Computed values

| Crystal | Space group | Theory | Remark | Result | observed |
|---|---|---|---|---|---|
| Sr2PbRuO6 | P4/mmm | DFT-PBEsol | doubtful | net magnetic moment μ 0.3 Bohr magnetons per atom | - |
| 4H-SiC | P6₃mc | DFT-PBEsol | - | electron effective mass 0.35 m₀ | electron mass 0.4 m_e (4H, per valley with 3 valleys, used for Richardson constant on (0001)) |